Relaxed structures from a DFT study of interstitial H at the coincidence interface of Al-terminated θ-CuAl2(001) with N-terminated WC-type TaN(0001)

They can include metastable forms and reference structures, such as a clean host or a free molecule. Learned potentials proposed many of the starting structures, and made any amorphous part.

A periodic cell (Al70Cu35HN60Ta45), relaxed in r2SCAN with the first 48 atoms held:
211
Lattice="6.0007 6.0007 0 -12.0015 6.0007 0 1.5852 -1.3009 23.6396" pbc="T T T"
Al -7.888 7.92 0.048
Al -6.101 5.564 0.121
Cu -2.649 1.955 0.207
Cu -4.348 3.861 0.344
Cu -5.014 10.534 0.313
Cu 1.982 3.506 0.373
Ta 2.414 3.296 19.545
Ta -8.792 6.501 19.523
Ta 0.441 1.294 19.583
Ta -2.379 2.1 19.61
Ta -5.167 2.895 19.628
Ta -8.007 3.704 19.608
Ta -0.363 4.107 19.622
Ta 4.445 5.267 19.611
Ta -6.003 5.741 19.588
Ta 1.62 6.073 19.624
Ta -3.972 7.672 19.572
Ta -6.811 8.509 19.629
Ta -4.737 10.483 19.587
Ta -3.17 4.881 19.679
Ta -1.151 6.881 19.659
N 3.539 2.09 20.931
N -4.884 4.519 20.934
N -5.588 7.357 20.91
N 1.65 0.088 20.95
N -1.157 0.886 21.026
N -3.944 1.644 20.988
N 0.851 2.896 20.973
N -1.916 3.66 20.967
N 5.71 4.121 21.015
N 2.834 4.846 21.013
N -7.643 5.353 20.952
N 0.045 5.705 20.963
N -2.757 6.54 20.968
N -3.585 9.213 20.992
N -0.752 8.518 21.182
Al 0.135 -0.305 21.998
Al -0.708 2.571 22.012
Al -6.489 4.3 21.966
Al 3.184 6.413 22.008
Al -2.411 8.03 22.04
Al -5.239 8.851 21.987
Al 2.431 3.262 22.124
Cu -4.394 6.072 22.137
Al -8.789 6.513 22.086
Al 0.871 7.958 22.419
Cu -2.256 4.601 22.759
Al 0.235 5.35 22.809
Cu -0.272 2.604 0.217
Cu 0.584 7.703 0.602
Cu 4.339 4.408 0.697
Cu -1.962 4.69 0.663
Cu -8.526 5.195 0.704
Cu -5.388 7.993 0.733
Al -10.386 6.839 1.038
Al 2.288 5.915 1.381
Al -3.267 8.954 1.649
Al -3.904 6.057 1.695
Al -1.084 0.751 1.821
Al -1.29 6.962 2.033
Al 0.159 4.249 2.135
Al -5.962 3.816 2.221
Al -3.087 2.767 2.319
Al -7.167 6.757 2.3
Al -8.905 8.76 2.414
Al -5.966 9.91 2.42
Cu 0.824 1.922 3.098
Cu -8.103 4.641 3.117
Cu -2.118 4.876 3.116
Cu 0.848 7.627 3.135
Cu 3.918 4.877 3.191
Cu -5.078 7.723 3.172
Al -9.224 6.755 4.277
Al -1.166 2.758 4.361
Al -4.253 3.839 4.436
Al 5.929 5.814 4.42
Al -3.093 6.844 4.388
Al 2.894 6.794 4.381
Al -4.14 9.815 4.384
Al -6.089 5.702 4.493
Al -0.094 5.746 4.519
Al -7.253 8.68 4.541
Al -1.177 8.695 4.469
Al 1.795 3.869 4.569
Cu -8.18 4.813 5.519
Cu -2.171 4.807 5.506
Cu -5.134 7.814 5.554
Cu 0.827 1.794 5.695
Cu 3.891 4.8 5.651
Cu 0.854 7.757 5.655
Al -3.107 2.822 6.59
Al -1.281 0.851 6.713
Al -0.148 3.876 6.725
Al -4.211 5.728 6.682
Al -10.185 5.764 6.676
Al -3.123 8.792 6.746
Al -6.189 3.837 6.76
Al 1.931 5.679 6.838
Al -1.234 6.803 6.803
Al -7.187 6.863 6.779
Al -6.184 9.799 6.796
Al 2.923 2.819 6.886
Cu -2.117 4.732 7.981
Cu -8.241 4.804 7.962
Cu -5.078 7.823 7.979
Al 0.956 7.754 8.223
Al 0.689 1.783 8.315
Cu -4.355 4.034 8.665
Al 4.209 5.157 8.895
Al -2.226 2.203 8.976
Al -8.855 6.869 9.041
Al -4.963 10.635 8.964
Al -6.138 5.768 9.078
Al -3.352 6.492 9.101
Cu -6.754 3.21 9.196
Cu -7.009 8.677 9.155
Cu 2.421 3.299 9.309
Cu -0.199 3.952 9.287
Cu 1.793 5.832 9.32
Cu -0.895 6.563 9.316
Cu -3.234 8.958 9.288
H 0.364 1.271 10.467
Al 4.008 3.674 11.244
Al -9.184 4.878 11.17
Al 5.97 5.716 11.236
Al -7.186 6.911 11.241
Al 0.522 7.228 11.242
Al -2.23 7.973 11.211
Al -5.16 8.892 11.163
Al 1.988 1.701 11.271
Al -0.822 2.538 11.294
Al -6.307 4.096 11.335
Al 1.247 4.463 11.268
Al -1.517 5.199 11.259
Al 3.174 6.542 11.26
Al -4.384 6.015 11.365
N -1.191 0.889 12.334
N -7.599 5.279 12.298
N -10.384 6.079 12.32
N -5.564 7.312 12.289
N -8.371 8.075 12.34
N -0.743 8.461 12.343
N -3.57 9.285 12.33
N -6.371 10.086 12.305
N 0.835 2.872 12.37
N -1.911 3.705 12.4
N -4.826 4.533 12.414
N 2.85 4.867 12.359
N 0.05 5.666 12.386
N -2.745 6.469 12.351
N 2.014 7.623 12.391
Ta 0.418 1.284 13.808
Ta -2.393 2.103 13.774
Ta -5.152 2.884 13.779
Ta 2.435 3.279 13.814
Ta -0.362 4.084 13.832
Ta -3.169 4.868 13.784
Ta 4.426 5.29 13.806
Ta -5.985 5.697 13.809
Ta 1.634 6.076 13.827
Ta -8.78 6.48 13.789
Ta -1.162 6.879 13.824
Ta -3.965 7.693 13.793
Ta -6.767 8.491 13.791
Ta -1.977 9.681 13.792
Ta -4.775 10.486 13.784
N 1.621 0.083 15.226
N -1.183 0.893 15.239
N -3.976 1.692 15.243
N 3.631 2.086 15.227
N 0.826 2.882 15.247
N -1.979 3.692 15.246
N 5.629 4.089 15.23
N -4.776 4.492 15.236
N 2.834 4.888 15.248
N -7.582 5.283 15.231
N -2.774 6.485 15.246
N -5.571 7.298 15.233
N -0.769 8.491 15.243
N -3.573 9.289 15.229
N 0.023 5.695 15.268
Ta 0.422 1.286 16.691
Ta -2.375 2.091 16.703
Ta -5.173 2.89 16.709
Ta 2.429 3.289 16.688
Ta -7.967 3.682 16.696
Ta -0.376 4.09 16.715
Ta -3.173 4.888 16.717
Ta 4.431 5.29 16.7
Ta -5.971 5.688 16.695
Ta 1.629 6.093 16.715
Ta -8.773 6.484 16.673
Ta -1.17 6.889 16.722
Ta -3.968 7.682 16.693
Ta -6.77 8.49 16.692
Ta -4.771 10.484 16.687
N 1.615 0.091 18.101
N -1.177 0.89 18.125
N -3.978 1.699 18.145
N 3.624 2.098 18.098
N 0.82 2.888 18.113
N 5.629 4.092 18.128
N 2.835 4.897 18.125
N -7.58 5.292 18.111
N -5.589 7.306 18.112
N -0.772 8.498 18.148
N -3.57 9.288 18.115
N -1.983 3.696 18.152
N -4.777 4.496 18.151
N 0.024 5.699 18.15
N -2.765 6.476 18.151

A periodic cell (Al70Cu35HN60Ta45), relaxed in r2SCAN with the first 48 atoms held:
211
Lattice="6.0007 6.0007 0 -12.0015 6.0007 0 1.5852 -1.3009 23.6396" pbc="T T T"
Al -7.888 7.92 0.048
Al -6.101 5.564 0.121
Cu -2.649 1.955 0.207
Cu -4.348 3.861 0.344
Cu -5.014 10.534 0.313
Cu 1.982 3.506 0.373
Ta 2.414 3.296 19.545
Ta -8.792 6.501 19.523
Ta 0.441 1.294 19.583
Ta -2.379 2.1 19.61
Ta -5.167 2.895 19.628
Ta -8.007 3.704 19.608
Ta -0.363 4.107 19.622
Ta 4.445 5.267 19.611
Ta -6.003 5.741 19.588
Ta 1.62 6.073 19.624
Ta -3.972 7.672 19.572
Ta -6.811 8.509 19.629
Ta -4.737 10.483 19.587
Ta -3.17 4.881 19.679
Ta -1.151 6.881 19.659
N 3.539 2.09 20.931
N -4.884 4.519 20.934
N -5.588 7.357 20.91
N 1.65 0.088 20.95
N -1.157 0.886 21.026
N -3.944 1.644 20.988
N 0.851 2.896 20.973
N -1.916 3.66 20.967
N 5.71 4.121 21.015
N 2.834 4.846 21.013
N -7.643 5.353 20.952
N 0.045 5.705 20.963
N -2.757 6.54 20.968
N -3.585 9.213 20.992
N -0.752 8.518 21.182
Al 0.135 -0.305 21.998
Al -0.708 2.571 22.012
Al -6.489 4.3 21.966
Al 3.184 6.413 22.008
Al -2.411 8.03 22.04
Al -5.239 8.851 21.987
Al 2.431 3.262 22.124
Cu -4.394 6.072 22.137
Al -8.789 6.513 22.086
Al 0.871 7.958 22.419
Cu -2.256 4.601 22.759
Al 0.235 5.35 22.809
Cu -0.267 2.59 0.243
Cu 0.579 7.695 0.602
Cu 4.33 4.399 0.699
Cu -1.97 4.687 0.663
Cu -8.524 5.168 0.7
Cu -5.398 7.986 0.735
Al -10.371 6.826 1.016
Al 2.295 5.917 1.406
Al -3.277 8.934 1.647
Al -3.915 6.047 1.694
Al -1.079 0.702 1.788
Al -1.307 6.948 2.035
Al 0.149 4.282 2.115
Al -5.978 3.786 2.211
Al -3.105 2.734 2.323
Al -7.18 6.736 2.297
Al -8.905 8.749 2.407
Al -5.986 9.881 2.42
Cu 0.797 1.928 3.028
Cu -8.118 4.616 3.113
Cu -2.145 4.852 3.115
Cu 0.834 7.588 3.135
Cu 3.906 4.851 3.232
Cu -5.092 7.696 3.171
Al -9.257 6.705 4.237
Al -1.18 2.747 4.345
Al -4.27 3.817 4.435
Al 5.908 5.779 4.418
Al -3.105 6.81 4.394
Al 2.889 6.779 4.399
Al -4.156 9.788 4.382
Al 1.78 3.858 4.545
Al -6.119 5.666 4.491
Al -0.13 5.711 4.526
Al -7.294 8.652 4.547
Al -1.201 8.674 4.463
Cu -8.215 4.792 5.524
Cu -2.184 4.766 5.518
Cu -5.153 7.769 5.538
Cu 0.818 1.768 5.573
Cu 0.821 7.736 5.641
Cu 3.867 4.786 5.733
Al -3.122 2.773 6.58
Al -1.193 0.894 6.738
Al -4.227 5.692 6.682
Al -10.211 5.831 6.711
Al -3.138 8.76 6.744
Al -6.109 9.762 6.727
Al -0.179 3.687 6.801
Al -6.222 3.817 6.755
Al 1.757 5.631 6.766
Al -1.266 6.749 6.806
Al -7.226 6.846 6.77
Al 2.768 2.704 6.871
Cu -2.138 4.672 8.002
Cu -8.278 4.784 7.966
Cu -5.095 7.782 7.96
Al 0.914 7.741 8.191
Al 3.924 4.893 8.351
Cu -4.391 4.011 8.668
Al 0.481 1.479 8.926
Al -2.33 2.151 8.993
Al -8.839 6.866 9.034
Al -5.001 10.612 8.953
Al -6.159 5.755 9.072
Al -3.351 6.475 9.091
Cu -6.781 3.2 9.202
Cu -6.991 8.699 9.168
Cu 2.345 3.238 9.307
Cu -0.227 3.935 9.31
Cu 1.783 5.829 9.295
Cu -0.894 6.546 9.315
Cu -3.267 8.941 9.288
H 4.448 5.377 10.445
Al 0.004 -0.245 11.241
Al 4.02 3.711 11.216
Al -9.162 4.873 11.163
Al -7.179 6.923 11.237
Al 0.52 7.233 11.242
Al -2.23 7.977 11.206
Al -5.165 8.912 11.164
Al 2.018 1.712 11.288
Al -0.825 2.546 11.287
Al -6.3 4.098 11.332
Al 1.244 4.47 11.264
Al -1.52 5.199 11.261
Al 3.176 6.548 11.271
Al -4.384 6.023 11.361
N -1.176 0.91 12.336
N -7.591 5.285 12.299
N -10.368 6.089 12.316
N -2.744 6.475 12.349
N -5.559 7.322 12.286
N -8.36 8.091 12.336
N -0.74 8.465 12.341
N -3.565 9.292 12.331
N -6.364 10.106 12.305
N 0.84 2.877 12.367
N -1.91 3.708 12.402
N -4.823 4.539 12.413
N 2.851 4.876 12.355
N 0.052 5.671 12.385
N 2.013 7.628 12.394
Ta 0.425 1.293 13.811
Ta -2.389 2.11 13.776
Ta -5.15 2.888 13.779
Ta 2.441 3.287 13.812
Ta -0.359 4.089 13.832
Ta -3.167 4.873 13.783
Ta 4.432 5.299 13.802
Ta -5.981 5.703 13.808
Ta 1.636 6.081 13.826
Ta -8.773 6.487 13.79
Ta -1.16 6.884 13.823
Ta -3.962 7.7 13.791
Ta -6.763 8.502 13.786
Ta -1.973 9.687 13.791
Ta -4.769 10.495 13.783
N 1.626 0.089 15.226
N -1.179 0.899 15.239
N -3.974 1.696 15.243
N 3.635 2.093 15.226
N 0.83 2.889 15.248
N -1.977 3.696 15.246
N 5.632 4.096 15.228
N -4.774 4.496 15.235
N 2.838 4.894 15.246
N -7.578 5.288 15.231
N -2.772 6.489 15.245
N -5.569 7.303 15.232
N -0.767 8.495 15.243
N -3.57 9.294 15.228
N 0.025 5.699 15.268
Ta 0.425 1.29 16.691
Ta -2.373 2.094 16.704
Ta -5.171 2.893 16.709
Ta 2.431 3.293 16.688
Ta -7.965 3.685 16.696
Ta -0.374 4.094 16.715
Ta -3.172 4.891 16.717
Ta 4.434 5.294 16.7
Ta -5.969 5.692 16.695
Ta 1.631 6.096 16.715
Ta -8.771 6.488 16.672
Ta -1.169 6.892 16.722
Ta -3.966 7.685 16.692
Ta -6.768 8.495 16.691
Ta -4.769 10.488 16.686
N 1.617 0.093 18.101
N -1.175 0.891 18.125
N -3.977 1.7 18.145
N 3.626 2.1 18.098
N 0.822 2.89 18.113
N 5.63 4.094 18.127
N 2.837 4.899 18.125
N -7.578 5.293 18.11
N -5.588 7.308 18.111
N -0.771 8.499 18.148
N -3.569 9.29 18.115
N -1.982 3.697 18.152
N -4.777 4.497 18.15
N 0.025 5.701 18.15
N -2.764 6.478 18.151

A periodic cell (Al70Cu35HN60Ta45), relaxed in r2SCAN with the first 48 atoms held:
211
Lattice="6.0007 6.0007 0 -12.0015 6.0007 0 1.5852 -1.3009 23.6396" pbc="T T T"
Al -7.888 7.92 0.048
Al -6.101 5.564 0.121
Cu -2.649 1.955 0.207
Cu -4.348 3.861 0.344
Cu -5.014 10.534 0.313
Cu 1.982 3.506 0.373
Ta 2.414 3.296 19.545
Ta -8.792 6.501 19.523
Ta 0.441 1.294 19.583
Ta -2.379 2.1 19.61
Ta -5.167 2.895 19.628
Ta -8.007 3.704 19.608
Ta -0.363 4.107 19.622
Ta 4.445 5.267 19.611
Ta -6.003 5.741 19.588
Ta 1.62 6.073 19.624
Ta -3.972 7.672 19.572
Ta -6.811 8.509 19.629
Ta -4.737 10.483 19.587
Ta -3.17 4.881 19.679
Ta -1.151 6.881 19.659
N 3.539 2.09 20.931
N -4.884 4.519 20.934
N -5.588 7.357 20.91
N 1.65 0.088 20.95
N -1.157 0.886 21.026
N -3.944 1.644 20.988
N 0.851 2.896 20.973
N -1.916 3.66 20.967
N 5.71 4.121 21.015
N 2.834 4.846 21.013
N -7.643 5.353 20.952
N 0.045 5.705 20.963
N -2.757 6.54 20.968
N -3.585 9.213 20.992
N -0.752 8.518 21.182
Al 0.135 -0.305 21.998
Al -0.708 2.571 22.012
Al -6.489 4.3 21.966
Al 3.184 6.413 22.008
Al -2.411 8.03 22.04
Al -5.239 8.851 21.987
Al 2.431 3.262 22.124
Cu -4.394 6.072 22.137
Al -8.789 6.513 22.086
Al 0.871 7.958 22.419
Cu -2.256 4.601 22.759
Al 0.235 5.35 22.809
Cu -0.268 2.608 0.239
Cu 0.575 7.702 0.603
Cu 4.333 4.401 0.688
Cu -1.97 4.691 0.665
Cu -8.522 5.17 0.699
Cu -5.394 7.99 0.732
Al -10.366 6.832 1.021
Al 2.292 5.926 1.379
Al -3.275 8.942 1.648
Al -3.917 6.045 1.701
Al -1.07 0.714 1.77
Al -1.305 6.953 2.042
Al 0.151 4.289 2.132
Al -5.969 3.801 2.222
Al -3.103 2.748 2.323
Al -7.181 6.744 2.295
Al -8.904 8.758 2.408
Al -5.984 9.897 2.417
Cu 0.799 1.939 3.036
Cu -8.117 4.63 3.115
Cu -2.136 4.863 3.123
Cu 0.833 7.598 3.14
Cu 3.903 4.88 3.187
Cu -5.093 7.708 3.167
Al -9.244 6.739 4.255
Al -1.182 2.762 4.358
Al -4.27 3.827 4.438
Al 5.905 5.805 4.412
Al -3.111 6.824 4.395
Al 2.881 6.793 4.399
Al -4.158 9.806 4.379
Al -6.114 5.682 4.485
Al -0.118 5.72 4.55
Al -7.291 8.676 4.538
Al -1.198 8.685 4.466
Al 1.781 3.878 4.557
Cu -8.211 4.803 5.519
Cu -2.187 4.787 5.523
Cu -5.158 7.796 5.537
Cu 0.812 1.789 5.592
Cu 3.868 4.813 5.665
Cu 0.824 7.742 5.655
Al -3.124 2.795 6.587
Al -1.223 0.879 6.749
Al -4.246 5.714 6.675
Al -10.204 5.854 6.696
Al -6.125 9.852 6.686
Al -0.16 3.722 6.809
Al -6.231 3.825 6.759
Al -1.279 6.787 6.804
Al -7.235 6.856 6.76
Al -3.172 8.782 6.763
Al 2.784 2.78 6.866
Al 1.882 5.643 6.851
Cu -2.136 4.717 7.994
Cu -8.299 4.782 7.954
Cu -5.155 7.82 7.964
Al 0.901 7.755 8.198
Cu -4.398 4.03 8.665
Cu -7.293 8.811 8.688
Al 0.452 1.491 8.92
Al 4.139 5.247 8.892
Al -4.991 10.635 8.919
Al -2.337 2.241 9.011
Al -8.893 6.847 9.027
Al -6.183 5.737 9.069
Al -3.404 6.496 9.085
Cu -6.821 3.212 9.201
Cu 2.33 3.301 9.292
Cu -0.229 3.949 9.313
Cu 1.733 5.856 9.329
Cu -0.933 6.575 9.32
Cu -3.326 8.958 9.326
H -6.691 8.506 10.378
Al 4 3.702 11.214
Al -9.164 4.867 11.171
Al 5.972 5.748 11.187
Al 0.518 7.22 11.244
Al -2.211 7.953 11.193
Al -5.111 8.902 11.235
Al 2.006 1.706 11.268
Al -0.827 2.545 11.288
Al -6.3 4.08 11.337
Al 1.24 4.469 11.273
Al -1.52 5.197 11.26
Al 3.163 6.548 11.26
Al -7.168 6.874 11.259
Al -4.378 6.012 11.362
N -1.184 0.895 12.312
N -7.592 5.27 12.308
N -10.377 6.077 12.298
N -5.552 7.306 12.302
N -8.354 8.081 12.312
N -0.742 8.458 12.345
N -6.367 10.095 12.281
N 0.84 2.871 12.362
N -1.911 3.705 12.405
N -4.825 4.534 12.415
N 2.85 4.87 12.357
N 0.049 5.666 12.391
N -2.743 6.471 12.355
N 2.011 7.624 12.396
N -3.557 9.293 12.359
Ta 0.423 1.285 13.8
Ta -2.39 2.103 13.774
Ta -5.15 2.882 13.782
Ta 2.44 3.281 13.809
Ta -0.359 4.083 13.833
Ta -3.166 4.867 13.786
Ta 4.431 5.292 13.795
Ta -5.98 5.696 13.814
Ta 1.637 6.075 13.828
Ta -8.776 6.483 13.784
Ta -1.16 6.878 13.827
Ta -3.959 7.692 13.801
Ta -6.765 8.495 13.785
Ta -1.972 9.68 13.799
Ta -4.772 10.493 13.782
N 1.625 0.086 15.222
N -1.179 0.893 15.234
N -3.973 1.692 15.243
N 3.635 2.088 15.222
N 0.83 2.882 15.243
N -1.976 3.691 15.246
N 5.631 4.091 15.225
N -4.773 4.492 15.238
N 2.838 4.888 15.244
N -7.58 5.285 15.233
N -2.771 6.484 15.248
N -5.569 7.299 15.234
N -0.766 8.49 15.246
N -3.571 9.291 15.232
N 0.026 5.694 15.269
Ta 0.424 1.287 16.688
Ta -2.373 2.09 16.703
Ta -5.171 2.89 16.711
Ta 2.431 3.29 16.686
Ta -7.965 3.682 16.698
Ta -0.374 4.09 16.715
Ta -3.171 4.887 16.718
Ta 4.434 5.291 16.697
Ta -5.969 5.689 16.697
Ta 1.631 6.092 16.715
Ta -8.771 6.486 16.671
Ta -1.168 6.889 16.724
Ta -3.966 7.683 16.696
Ta -6.768 8.492 16.691
Ta -4.77 10.486 16.686
N 1.616 0.092 18.1
N -1.175 0.889 18.123
N -3.977 1.698 18.145
N 3.625 2.099 18.097
N 0.822 2.888 18.112
N 5.63 4.093 18.126
N 2.837 4.897 18.124
N -7.579 5.293 18.111
N -5.589 7.307 18.112
N -0.771 8.498 18.148
N -3.57 9.289 18.116
N -1.981 3.695 18.152
N -4.777 4.496 18.151
N 0.026 5.699 18.15
N -2.764 6.476 18.152

A periodic cell (Al70Cu35HN60Ta45), relaxed in r2SCAN with the first 48 atoms held:
211
Lattice="6.0007 6.0007 0 -12.0015 6.0007 0 1.5852 -1.3009 23.6396" pbc="T T T"
Al -7.888 7.92 0.048
Al -6.101 5.564 0.121
Cu -2.649 1.955 0.207
Cu -4.348 3.861 0.344
Cu -5.014 10.534 0.313
Cu 1.982 3.506 0.373
Ta 2.414 3.296 19.545
Ta -8.792 6.501 19.523
Ta 0.441 1.294 19.583
Ta -2.379 2.1 19.61
Ta -5.167 2.895 19.628
Ta -8.007 3.704 19.608
Ta -0.363 4.107 19.622
Ta 4.445 5.267 19.611
Ta -6.003 5.741 19.588
Ta 1.62 6.073 19.624
Ta -3.972 7.672 19.572
Ta -6.811 8.509 19.629
Ta -4.737 10.483 19.587
Ta -3.17 4.881 19.679
Ta -1.151 6.881 19.659
N 3.539 2.09 20.931
N -4.884 4.519 20.934
N -5.588 7.357 20.91
N 1.65 0.088 20.95
N -1.157 0.886 21.026
N -3.944 1.644 20.988
N 0.851 2.896 20.973
N -1.916 3.66 20.967
N 5.71 4.121 21.015
N 2.834 4.846 21.013
N -7.643 5.353 20.952
N 0.045 5.705 20.963
N -2.757 6.54 20.968
N -3.585 9.213 20.992
N -0.752 8.518 21.182
Al 0.135 -0.305 21.998
Al -0.708 2.571 22.012
Al -6.489 4.3 21.966
Al 3.184 6.413 22.008
Al -2.411 8.03 22.04
Al -5.239 8.851 21.987
Al 2.431 3.262 22.124
Cu -4.394 6.072 22.137
Al -8.789 6.513 22.086
Al 0.871 7.958 22.419
Cu -2.256 4.601 22.759
Al 0.235 5.35 22.809
Cu -0.27 2.607 0.23
Cu 0.583 7.699 0.601
Cu 4.336 4.402 0.693
Cu -1.967 4.694 0.661
Cu -8.521 5.176 0.704
Cu -5.39 7.988 0.737
Al -10.372 6.832 1.019
Al 2.294 5.923 1.401
Al -3.914 6.047 1.704
Al -3.273 8.947 1.656
Al -1.071 0.72 1.781
Al -1.294 6.961 2.038
Al 0.156 4.276 2.131
Al -5.975 3.798 2.213
Al -3.093 2.762 2.315
Al -7.168 6.751 2.301
Al -8.896 8.758 2.412
Al -5.979 9.894 2.42
Cu 0.814 1.932 3.038
Cu -8.11 4.635 3.118
Cu -2.124 4.875 3.118
Cu 0.847 7.611 3.139
Cu 3.914 4.874 3.2
Cu -5.082 7.716 3.18
Al -1.161 2.762 4.335
Al -9.234 6.739 4.265
Al -4.259 3.844 4.419
Al 5.918 5.807 4.41
Al -3.095 6.837 4.396
Al 2.902 6.793 4.384
Al -4.151 9.814 4.392
Al -6.101 5.692 4.493
Al -0.096 5.725 4.54
Al -1.177 8.692 4.47
Al 1.795 3.874 4.564
Al -7.275 8.684 4.558
Cu -8.195 4.807 5.524
Cu -2.165 4.797 5.515
Cu 0.835 1.783 5.596
Cu -5.144 7.809 5.558
Cu 3.882 4.812 5.686
Cu 0.85 7.743 5.655
Al -3.09 2.78 6.519
Al -1.185 0.864 6.738
Al -4.219 5.732 6.674
Al -10.207 5.831 6.705
Al -0.149 3.718 6.786
Al -6.2 3.828 6.754
Al 1.883 5.624 6.843
Al -1.232 6.806 6.807
Al -7.202 6.862 6.768
Al -3.137 8.794 6.753
Al -6.181 9.81 6.786
Al 2.825 2.77 6.883
Cu -2.099 4.745 7.977
Cu -8.26 4.816 7.966
Cu -5.102 7.833 7.991
Al 0.992 7.741 8.223
Cu -4.347 4.03 8.601
Al -2.137 2.359 8.842
Al 0.506 1.49 8.922
Al 4.146 5.198 8.877
Al -8.822 6.898 9.032
Al -4.957 10.622 8.957
Al -6.127 5.744 9.07
Al -3.36 6.492 9.095
Cu -6.742 3.211 9.188
Cu -7.016 8.77 9.159
Cu 2.382 3.27 9.288
Cu -0.189 3.953 9.308
Cu 1.738 5.787 9.325
Cu -0.903 6.59 9.316
Cu -3.229 8.959 9.291
H -2.434 2.108 10.488
Al 4.009 3.684 11.239
Al -9.174 4.876 11.17
Al 5.976 5.746 11.192
Al -7.178 6.911 11.231
Al 0.515 7.225 11.245
Al -2.226 7.97 11.209
Al -5.158 8.906 11.164
Al 2.015 1.702 11.281
Al -0.824 2.555 11.306
Al -6.306 4.095 11.335
Al 1.244 4.457 11.282
Al -1.517 5.207 11.256
Al 3.153 6.522 11.273
Al -4.383 6.02 11.365
N -1.186 0.897 12.31
N -7.595 5.281 12.299
N -10.38 6.083 12.307
N -5.562 7.318 12.285
N -8.364 8.081 12.337
N -0.743 8.462 12.345
N -3.568 9.287 12.332
N -6.369 10.101 12.293
N 0.839 2.87 12.368
N -1.91 3.712 12.408
N -4.825 4.534 12.413
N 2.848 4.864 12.362
N 0.049 5.665 12.391
N -2.745 6.473 12.354
N 2.007 7.619 12.401
Ta 0.42 1.285 13.803
Ta -2.393 2.105 13.775
Ta -5.153 2.885 13.78
Ta 2.438 3.28 13.817
Ta -0.362 4.085 13.836
Ta -3.169 4.87 13.785
Ta 4.43 5.294 13.799
Ta -5.984 5.699 13.807
Ta 1.633 6.076 13.832
Ta -8.777 6.482 13.788
Ta -1.163 6.881 13.826
Ta -3.965 7.697 13.792
Ta -6.765 8.496 13.787
Ta -1.976 9.683 13.792
Ta -4.774 10.492 13.778
N 1.623 0.086 15.223
N -1.181 0.894 15.236
N -3.976 1.693 15.244
N 3.633 2.089 15.226
N 0.827 2.883 15.247
N -1.979 3.693 15.247
N 5.63 4.093 15.226
N -4.776 4.493 15.236
N 2.837 4.889 15.248
N -7.581 5.285 15.231
N -2.774 6.486 15.246
N -5.571 7.3 15.232
N -0.769 8.492 15.244
N -3.573 9.292 15.227
N 0.023 5.696 15.271
Ta 0.423 1.287 16.689
Ta -2.374 2.091 16.704
Ta -5.173 2.891 16.71
Ta 2.43 3.29 16.688
Ta -7.967 3.683 16.696
Ta -0.376 4.091 16.717
Ta -3.173 4.889 16.718
Ta 4.433 5.291 16.699
Ta -5.971 5.69 16.695
Ta 1.629 6.093 16.716
Ta -8.773 6.486 16.672
Ta -1.17 6.89 16.723
Ta -3.968 7.683 16.693
Ta -6.769 8.492 16.691
Ta -4.771 10.486 16.685
N 1.616 0.092 18.1
N -1.176 0.89 18.124
N -3.978 1.699 18.146
N 3.625 2.099 18.098
N 0.821 2.888 18.113
N 5.629 4.093 18.127
N 2.836 4.897 18.125
N -7.579 5.292 18.11
N -5.589 7.307 18.111
N -0.772 8.498 18.148
N -3.571 9.289 18.115
N -1.983 3.696 18.152
N -4.778 4.496 18.151
N 0.024 5.7 18.151
N -2.765 6.477 18.152
